Calculated properties

Crystal  Space group  Method  Theoretical direct QP gap (G₀W₀+SOC) [eV]  Theoretical G0W0+SOC direct–fundamental gap difference [eV]
Sc3GaO6  R-3, #148  G0W0 from r2SCAN (with r2SCAN's spin-orbit coupling added)  7.18  0.08
Zn2GeSiP4  I-4, #82  G0W0 from r2SCAN (with r2SCAN's spin-orbit coupling added)  2.18  0.13
wurtzite AlN  P6_3mc, #186  G0W0 from r2SCAN  6.37  0.00
SiTe  Cmc2_1, #36  G0W0 from r2SCAN (with r2SCAN's spin-orbit coupling added)  1.32  0.19
ordered PbSe0.5S0.5  R-3m, #166  G0W0 from r2SCAN (with r2SCAN's spin-orbit coupling added)  0.32  0.00
In5As3Se3  Pmm2  G0W0 from r2SCAN (with r2SCAN's spin-orbit coupling added)  1.03  0.03
ScNbO4  Cmcm  G0W0 from r2SCAN (with r2SCAN's spin-orbit coupling added)  4.41  0.29
WZ GaAs  -  G0W0 from r2SCAN (with r2SCAN's spin-orbit coupling added)  1.35  0.00
β-SrCN2  R-3m, #166  G0W0 from r2SCAN (with r2SCAN's spin-orbit coupling added)  6.47  0.98
AgHg2AlSe4  I-42m, #121  G0W0 from r2SCAN (with r2SCAN's spin-orbit coupling added)  0.94  0.00
c-BN  -  G0W0 from r2SCAN  11.56  4.96
BeSiAsP  Cc, #9  G0W0 from r2SCAN (with r2SCAN's spin-orbit coupling added)  1.92  0.00
perovskite CaHfO3  -  G0W0 from r2SCAN (with r2SCAN's spin-orbit coupling added)  6.82  0.00
Tl2PbZrSe4  C2/c  G0W0 from r2SCAN (with r2SCAN's spin-orbit coupling added)  1.84  0.76
ordered MgSe0.5S0.5  P-4m2, #115  G0W0 from r2SCAN (with r2SCAN's spin-orbit coupling added)  4.81  0.00
rhombohedral LaGaO3  R-3c, #167  G0W0 from r2SCAN (with r2SCAN's spin-orbit coupling added)  6.04  0.10
AlSe  R-3m, #166  G0W0 from r2SCAN (with r2SCAN's spin-orbit coupling added)  3.45  1.28
SnTe  Pnma, #62  G0W0 from r2SCAN (with r2SCAN's spin-orbit coupling added)  0.90  0.38
Ag2BeSnS4  I-4  G0W0 from r2SCAN (with r2SCAN's spin-orbit coupling added)  2.14  0.00
NaScHfO4  Pmc2_1, #26  G0W0 from r2SCAN (with r2SCAN's spin-orbit coupling added)  6.65  0.00
AgZnGaTe3  Cm, #8  G0W0 from r2SCAN (with r2SCAN's spin-orbit coupling added)  1.00  0.00
KLuO2  R-3m, #166  G0W0 from r2SCAN (with r2SCAN's spin-orbit coupling added)  5.92  0.00
Mg2TaN3  Cmc2_1, #36  G0W0 from r2SCAN (with r2SCAN's spin-orbit coupling added)  4.79  0.19
CaIn2P2  P6_3/mmc, #194  G0W0 from r2SCAN (with r2SCAN's spin-orbit coupling added)  1.43  0.12
Li2SnGeS4  Cm  G0W0 from r2SCAN (with r2SCAN's spin-orbit coupling added)  3.27  0.09
SrAlGeF  P3m1, #156  G0W0 from r2SCAN (with r2SCAN's spin-orbit coupling added)  2.24  0.81
chalcopyrite MgSnP2  -  G0W0 from r2SCAN (with r2SCAN's spin-orbit coupling added)  2.28  0.00
CaO2  I4/mmm, #139  G0W0 from r2SCAN  6.57  0.15
In2AlN3  Cmc2_1, #36  G0W0 from r2SCAN (with r2SCAN's spin-orbit coupling added)  2.24  0.00
monoclinic Ba2TiO4  -  G0W0 from r2SCAN (with r2SCAN's spin-orbit coupling added)  6.52  0.11
RbReO4  I4_1/a, #88  G0W0 from r2SCAN (with r2SCAN's spin-orbit coupling added)  7.41  0.00
spinel Y2MgSe4  -  G0W0 from r2SCAN (with r2SCAN's spin-orbit coupling added)  2.88  0.00